compound, symmetry, case, method, remark, result
Ta4Pd3Te16, C2/m, "r2SCAN structure, axes b < c < a", r²SCAN + Boltzmann transport with a constant relaxation time, "this method missed its lab check on Hall coefficients for a constant mean free path; without dispersion, so weakly bound layers or chains may lie too far apart; the mean Hall coefficient's sign depends on the scattering that is assumed; may not be converged; so anisotropic that a polycrystal's value can lie far from the mean", ordinary weak-field Hall coefficient at 295 K (negative if electron-like) (averaged over directions) -1.71 ×10⁻¹⁰ m³/C
Cu9Mg2Y, P63/mmc, after r2SCAN structural relaxation, PBEsol + Boltzmann transport with a constant relaxation time, the same calculation in r2SCAN missed its lab check on Hall coefficients for a constant mean free path; so anisotropic that a polycrystal's value can lie far from the mean, ordinary weak-field Hall coefficient at 295 K (negative if electron-like) (field along a) 3.15 ×10⁻¹⁰ m³/C; ordinary weak-field Hall coefficient at 295 K (negative if electron-like) (field along c) -0.501 ×10⁻¹⁰ m³/C; ordinary weak-field Hall coefficient at 295 K (negative if electron-like) (averaged over directions) 1.93 ×10⁻¹⁰ m³/C
Rh4La3Ge4, Immm, r2SCAN-optimized geometry with lattice parameters a < b < c, r²SCAN+SOC + Boltzmann transport with a constant relaxation time, the same calculation in r2SCAN missed its lab check on Hall coefficients for a constant mean free path; so anisotropic that a polycrystal's value can lie far from the mean, ordinary weak-field Hall coefficient at 295 K (negative if electron-like) (field along a) 13.0 ×10⁻¹⁰ m³/C; ordinary weak-field Hall coefficient at 295 K (negative if electron-like) (field along b) 1.37 ×10⁻¹⁰ m³/C; ordinary weak-field Hall coefficient at 295 K (negative if electron-like) (field along c) -3.71 ×10⁻¹⁰ m³/C; ordinary weak-field Hall coefficient at 295 K (negative if electron-like) (averaged over directions) 3.54 ×10⁻¹⁰ m³/C
CaCuSn, Imm2, "r2SCAN structure, axes a < c < b", HSE06 + Boltzmann transport with a constant mean free path, the same calculation in r2SCAN missed its lab check; so anisotropic that a polycrystal's value can lie far from the mean, ordinary weak-field Hall coefficient at 295 K (negative if electron-like) (field along a) 3.80 ×10⁻¹⁰ m³/C; ordinary weak-field Hall coefficient at 295 K (negative if electron-like) (field along b) 5.42 ×10⁻¹⁰ m³/C; ordinary weak-field Hall coefficient at 295 K (negative if electron-like) (field along c) 2.59 ×10⁻¹⁰ m³/C; ordinary weak-field Hall coefficient at 295 K (negative if electron-like) (averaged over directions) 3.94 ×10⁻¹⁰ m³/C